Computed values

V3O in I-42m | PBEsol+DMFT | largest screened d-shell local moment in the paramagnetic phase 0.371 μ_B | largest instantaneous d-shell magnetic moment 1.970 μ_B | mass enhancement m*/m 1.375
SnMn<sub>2</sub>YSi in I4mm | PBEsol+DMFT | largest screened d-shell local moment in the paramagnetic phase 2.336 μ_B | largest instantaneous d-shell magnetic moment 2.853 μ_B
In<sub>3</sub>NiMn<sub>2</sub> in P4/mmm | PBEsol+DMFT | largest screened d-shell local moment in the paramagnetic phase 3.211 μ_B | largest instantaneous d-shell magnetic moment 3.419 μ_B
Al<sub>5</sub>NiCo<sub>2</sub> in R-3m, under 1.5 GPa pressure | PBEsol+DMFT | largest screened d-shell local moment in the paramagnetic phase 0.627 μ_B | largest instantaneous d-shell magnetic moment 1.518 μ_B | mass enhancement m*/m 1.998
Ni<sub>2</sub>Li in Fd-3m | PBEsol+DMFT | largest screened d-shell local moment in the paramagnetic phase 0.270 μ_B | largest instantaneous d-shell magnetic moment 0.999 μ_B | mass enhancement m*/m 2.134
Mn<sub>2</sub>Cr<sub>4</sub>CAs in P-3m1 | PBEsol+DMFT | largest screened d-shell local moment in the paramagnetic phase 0.589 μ_B | largest instantaneous d-shell magnetic moment 2.145 μ_B | mass enhancement m*/m 1.488
Ni<sub>4</sub>Co<sub>3</sub> in R3 | PBEsol+DMFT | largest screened d-shell local moment in the paramagnetic phase 0.985 μ_B | largest instantaneous d-shell magnetic moment 1.664 μ_B | mass enhancement m*/m 2.385
RuIr<sub>3</sub>O<sub>8</sub> in Immm | PBEsol+DMFT | largest screened d-shell local moment in the paramagnetic phase 0.296 μ_B | largest instantaneous d-shell magnetic moment 1.426 μ_B | mass enhancement m*/m 1.121
Cr<sub>3</sub>Ti<sub>2</sub>Sc in P4/mmm | PBEsol+DMFT (remark: not the ground state) | largest screened d-shell local moment in the paramagnetic phase 2.287 μ_B | largest instantaneous d-shell magnetic moment 2.890 μ_B
Fe<sub>4</sub>V<sub>3</sub> in I4/mmm, +2% (001) biaxial strain | PBEsol+DMFT | largest screened d-shell local moment in the paramagnetic phase 1.274 μ_B | largest instantaneous d-shell magnetic moment 2.083 μ_B | mass enhancement m*/m 2.797
Cu2Sb-type AlMnGe in P4/nmm, uniaxial [100] strain of +1%, laterally clamped | PBEsol+DMFT | largest screened d-shell local moment in the paramagnetic phase 1.825 μ_B | largest instantaneous d-shell magnetic moment 2.505 μ_B
WTiZr<sub>2</sub>N<sub>4</sub> in C2/m | PBEsol+DMFT | largest screened d-shell local moment in the paramagnetic phase 0.061 μ_B | largest instantaneous d-shell magnetic moment 1.377 μ_B | mass enhancement m*/m 1.046
VHf<sub>2</sub>Se<sub>4</sub>Te<sub>2</sub> in P3m1 | PBEsol+DMFT | largest screened d-shell local moment in the paramagnetic phase 0.791 μ_B | largest instantaneous d-shell magnetic moment 2.000 μ_B | mass enhancement m*/m 1.767
Fe2CoPdNi4 in P4/mmm | PBEsol+DMFT | largest screened d-shell local moment in the paramagnetic phase 2.636 μ_B | largest instantaneous d-shell magnetic moment 2.814 μ_B
hexagonal C40 TiSi<sub>2</sub> | PBEsol+DMFT | largest screened d-shell local moment in the paramagnetic phase 0.081 μ_B | largest instantaneous d-shell magnetic moment 1.634 μ_B | mass enhancement m*/m 1.094
monoclinic NbAlO<sub>4</sub>, uniaxially strained by +0.75% along [010] | PBEsol+DMFT | largest screened d-shell local moment in the paramagnetic phase 0.000 μ_B | largest instantaneous d-shell magnetic moment 1.371 μ_B
CuPd<sub>4</sub>Pt<sub>3</sub> in I4/mmm, under 15 GPa pressure | PBEsol+DMFT | largest screened d-shell local moment in the paramagnetic phase 0.065 μ_B | largest instantaneous d-shell magnetic moment 0.740 μ_B | mass enhancement m*/m 1.056
Sn<sub>2</sub>MoHfS<sub>8</sub> in C2/m, +1.6% (001) biaxial strain | PBEsol+DMFT | largest screened d-shell local moment in the paramagnetic phase 1.187 μ_B | largest instantaneous d-shell magnetic moment 2.045 μ_B
PdPtRhCr in P4mm, -1.5% (100) biaxial strain | PBEsol+DMFT | largest screened d-shell local moment in the paramagnetic phase 1.139 μ_B | largest instantaneous d-shell magnetic moment 2.406 μ_B | mass enhancement m*/m 1.642
Ni<sub>2</sub>Cu<sub>4</sub>SiGeO<sub>10</sub> in Cm, uniaxially strained by +2.25% along [001] | PBEsol+DMFT | largest screened d-shell local moment in the paramagnetic phase 1.886 μ_B | largest instantaneous d-shell magnetic moment 1.916 μ_B
PdHf<sub>2</sub>Si<sub>2</sub> in C2/m | PBEsol+DMFT | largest screened d-shell local moment in the paramagnetic phase 0.000 μ_B | largest instantaneous d-shell magnetic moment 0.785 μ_B | mass enhancement m*/m 1.003
SnAgRhTi in F-43m | PBEsol+DMFT | largest screened d-shell local moment in the paramagnetic phase 0.147 μ_B | largest instantaneous d-shell magnetic moment 1.631 μ_B | mass enhancement m*/m 1.193
Fe3Pt4In in Pmmm, on the lattice of Fe3Pt4Al | PBEsol+DMFT | largest screened d-shell local moment in the paramagnetic phase 2.527 μ_B | largest instantaneous d-shell magnetic moment 2.756 μ_B
SnFe<sub>3</sub> in P6<sub>3</sub>/mmc | PBEsol+DMFT | largest screened d-shell local moment in the paramagnetic phase 1.648 μ_B | largest instantaneous d-shell magnetic moment 2.250 μ_B | mass enhancement m*/m 4.332
PbCoRuO<sub>6</sub> in P312, uniaxially strained by -0.75% along [0001] | PBEsol+DMFT | largest screened d-shell local moment in the paramagnetic phase 1.233 μ_B | largest instantaneous d-shell magnetic moment 2.015 μ_B
Ta<sub>2</sub>NiBr<sub>12</sub> in P-1 | PBEsol+DMFT | largest screened d-shell local moment in the paramagnetic phase 1.869 μ_B | largest instantaneous d-shell magnetic moment 1.909 μ_B
WTi<sub>4</sub>C<sub>2</sub>N<sub>3</sub> in R3m | PBEsol+DMFT | largest screened d-shell local moment in the paramagnetic phase 0.093 μ_B | largest instantaneous d-shell magnetic moment 1.483 μ_B | mass enhancement m*/m 1.095
HfRh3B in Pm-3m | PBEsol+DMFT | largest screened d-shell local moment in the paramagnetic phase 0.043 μ_B | largest instantaneous d-shell magnetic moment 1.211 μ_B
RuZrWN2 in R3m | PBEsol+DMFT | largest screened d-shell local moment in the paramagnetic phase 0.102 μ_B | largest instantaneous d-shell magnetic moment 1.482 μ_B | mass enhancement m*/m 1.053
Pt<sub>6</sub>FeCr in P4/mmm | PBEsol+DMFT | largest screened d-shell local moment in the paramagnetic phase 3.609 μ_B | largest instantaneous d-shell magnetic moment 3.833 μ_B
tetragonal CrB | PBEsol+DMFT | largest screened d-shell local moment in the paramagnetic phase 0.162 μ_B | largest instantaneous d-shell magnetic moment 1.860 μ_B | mass enhancement m*/m 1.231
Cu<sub>2</sub>Fe<sub>3</sub>Ir<sub>3</sub> in Cmmm, -1.2% (001) biaxial strain | PBEsol+DMFT | largest screened d-shell local moment in the paramagnetic phase 2.325 μ_B | largest instantaneous d-shell magnetic moment 2.613 μ_B